{"formula": "Cl at the symmetric tilt GB in hcp Ru with boundary plane (20-21) and tilt axis [1-210]", "case": "Ru-site substitution, solute areal density 4.18 nm⁻²", "xc": "r2SCAN + Landauer transport", "remark": "this method missed its lab check on pure metals' clean boundaries; the solute changed the boundary's structure; may not be converged", "change in specific resistance relative to the clean grain boundary [fΩ m²]": 0.236, "resistance-area product [fΩ m²]": 0.702, "average reflection probability R [%]": 51.3, "ballistic Landauer conductance per unit area [×10¹⁵ S/m²]": 0.7305}
{"formula": "the reaction Si2H6* → SiH3SiH2* + H* on Co/Si-terminated CoSi(100) precovered with 3.4 CO per nm²", "case": "1.17 nm² cell", "xc": "harmonic transition-state theory on RPBE//rev-vdW-DF2", "remark": "no saddle was found on the path", "common logarithm of the rate constant of the back reaction in s⁻¹ per site, at 300 °C and unit coverages": 9.7, "log₁₀ of the reaction probability per gas-surface collision at 300 °C, without blocking by the layer": 0.0}
{"formula": "hexagonal La2O3", "sg": "#164", "case": "N substitutional on O paired with a Ge substitutional on La, charge +1, spin 1/2, on the O site with 4 La at a mean 2.39 Å, about C1 symmetry, nucleus: N with 1 Ge at 1.83 Å and 4 La at 2.61 to 3.26 Å, part of the defect and with the most spin", "xc": "DD-PBE0 on HSE06 geometries", "remark": "this charge is never the stable one", "isotropic part of the nitrogen-14 hyperfine tensor [MHz]": 22.9, "dipolar hyperfine coupling T of ¹⁴N (A∥ = A_iso + 2T) [MHz]": 36.2, "atomic spin population (Voronoi partitioning) [electrons]": 0.824}
{"formula": "cubic CSi", "sg": "#216", "case": "pure shear stress on the (110) plane in the [1-10] direction", "xc": "r2SCAN", "d_min(Si–C) at peak stress (neighbor pairs of the unstrained lattice) [Å]": 1.91, "maximum Si–C bond length at peak stress (bonds as defined in the unstrained crystal) [Å]": 1.96}